formula	space group	method	principal component of the electric field gradient at the gold site [×10²¹ V/m²]	EFG asymmetry (Au)	size of the Au NMR quadrupolar coupling CQ [MHz]	Au NQR frequency ν_NQR (highest line) [MHz]
La₂AuAlTe₅	Cmc2₁, no. 36	r2SCAN+rVV10	22.6	0.20	299	150
TlAuPSe₂S	C2/m, no. 12	r2SCAN+rVV10	-45.9	0.16	608	305